Computed values

When InB<sub>3</sub>N<sub>2</sub>As<sub>2</sub> in R3m is calculated with PET-OMat-S (machine-learned potential), the lowest q = 0 optical phonon frequency ν<sub>opt</sub> (minus sign if imaginary) is -47.52 cm^-1. We ran SevenNet-l3i5 (machine-learned potential) on MgRhP<sub>2</sub> in R3m and found that its lowest q = 0 optical phonon frequency ν<sub>opt</sub> (minus sign if imaginary) is 81.69 cm^-1. When a two-dimensional crystal of GaS is calculated with optB88-vdW, the lowest q = 0 optical phonon frequency ν<sub>opt</sub> (minus sign if imaginary) is 73.59 cm^-1. When 4H-ZnS is calculated with DFT-LDA, the lowest q = 0 optical phonon frequency ν<sub>opt</sub> (minus sign if imaginary) is 54.01 cm^-1. When Mg<sub>2</sub>Cd<sub>2</sub>HgTe<sub>5</sub> in P3m1 is calculated with PET-OMat-S (machine-learned potential), the lowest q = 0 optical phonon frequency ν<sub>opt</sub> (minus sign if imaginary) is 11.49 cm^-1. We ran GGA-PBEsol on ordered Sn<sub>0.3</sub>Si<sub>0.7</sub> in R3m (-2.4% (0001) biaxial strain) and found that its lowest q = 0 optical phonon frequency ν<sub>opt</sub> (minus sign if imaginary) is 42.32 cm^-1. When L12 Ni<sub>3</sub>Ge in Pm-3m (2 GPa) is calculated with PET-OMAD-S (machine-learned potential), the lowest q = 0 optical phonon frequency ν<sub>opt</sub> (minus sign if imaginary) is 176.5 cm^-1. We ran MEAM (force field) on MnFeCo<sub>3</sub>Ni<sub>3</sub> in P-4m2 and found that its lowest q = 0 optical phonon frequency ν<sub>opt</sub> (minus sign if imaginary) is 141.1 cm^-1. When 4H-Ge in P63/mmc (-4.5% biaxial strain in the (0001) plane) is calculated with Tersoff (force field), the lowest q = 0 optical phonon frequency ν<sub>opt</sub> (minus sign if imaginary) is 81.13 cm^-1. We ran PET-MAD-S 1.6 (machine-learned potential) on GaY<sub>2</sub>BP<sub>4</sub> in Pm and found that its lowest q = 0 optical phonon frequency ν<sub>opt</sub> (minus sign if imaginary) is 79.05 cm^-1. When ScInGa<sub>2</sub>O<sub>6</sub> in P-3m1 is calculated with MACE-MPA-0 (machine-learned potential), the lowest q = 0 optical phonon frequency ν<sub>opt</sub> (minus sign if imaginary) is 93.96 cm^-1. We ran PET-OMat-S (machine-learned potential) on TiMoAlC in P-3m1 (+3% equibiaxial strain in (0001), other strain components zero) and found that its lowest q = 0 optical phonon frequency ν<sub>opt</sub> (minus sign if imaginary) is 83.35 cm^-1. We ran PET-OMat-S (machine-learned potential) on ordered Sn<sub>0.125</sub>Si<sub>0.875</sub> in Pm (+1.5% equibiaxial strain in (100), other strain components zero) and found that its lowest q = 0 optical phonon frequency ν<sub>opt</sub> (minus sign if imaginary) is 64.98 cm^-1. When LaLuO<sub>3</sub> in P3m1 (-0.8% [0001] uniaxial strain) is calculated with GGA-PBE, the lowest q = 0 optical phonon frequency ν<sub>opt</sub> (minus sign if imaginary) is 95.10 cm^-1 and the average electronic part of the relative permittivity is 4.511. When As<sub>2</sub>OSe<sub>2</sub> in P4/nmm is calculated with DFT-LDA, the lowest q = 0 optical phonon frequency ν<sub>opt</sub> (minus sign if imaginary) is -162.2 cm^-1. We ran MACE-MPA-0 (machine-learned potential) on BeHgZn₂S₄ in #156 and found that its lowest q = 0 optical phonon frequency ν<sub>opt</sub> (minus sign if imaginary) is 36.94 cm^-1. We ran PET-OMat-S (machine-learned potential) on Al2PSb in R3m (-2% biaxial strain in the (0001) plane) and found that its lowest q = 0 optical phonon frequency ν<sub>opt</sub> (minus sign if imaginary) is 69.15 cm^-1. We ran GGA-PBE on a two-dimensional crystal of TiTe<sub>2</sub> and found that its lowest q = 0 optical phonon frequency ν<sub>opt</sub> (minus sign if imaginary) is 92.39 cm^-1. When unstrained La2O3 (P-3m1) is measured, the electronic permittivity is 4 (refractive index squared) and the refractive index is 2.03 (at 589 nm). When A-type La<sub>2</sub>O<sub>3</sub> (+2% [0001] uniaxial strain) is calculated with GGA-PBE, the lowest q = 0 optical phonon frequency ν<sub>opt</sub> (minus sign if imaginary) is 94.73 cm^-1, the average electronic part of the relative permittivity is 4.721, the directionally averaged long-wavelength refractive index is 2.173 and the birefringence n<sub>∥</sub> − n<sub>⊥</sub> relative to the optic axis is -0.042. We ran r²SCAN on alpha-Mg<sub>3</sub>Sb<sub>2</sub> and found that its lowest q = 0 optical phonon frequency ν<sub>opt</sub> (minus sign if imaginary) is 77.59 cm^-1. When Ga<sub>3</sub>SbN<sub>4</sub> in Amm2 is calculated with GFN1-xTB (tight binding) (remark: doubtful: it relaxed to a cell whose proportions differ from the given one's by over 8%), the lowest q = 0 optical phonon frequency ν<sub>opt</sub> (minus sign if imaginary) is 70.77 cm^-1. We ran SevenNet-l3i5+D3(BJ) (machine-learned potential) on ordered Cd<sub>0.5</sub>Zn<sub>0.5</sub>O in R3m (-0.5% (11-20) biaxial strain) and found that its lowest q = 0 optical phonon frequency ν<sub>opt</sub> (minus sign if imaginary) is 59.10 cm^-1. When MgAg<sub>2</sub> in Cmcm (12 GPa) is calculated with GGA-PBEsol, the lowest q = 0 optical phonon frequency ν<sub>opt</sub> (minus sign if imaginary) is 78.01 cm^-1. When PbTi<sub>2</sub>SnO<sub>6</sub> in P4/mmm is calculated with GGA-PBE, the lowest q = 0 optical phonon frequency ν<sub>opt</sub> (minus sign if imaginary) is -190.0 cm^-1.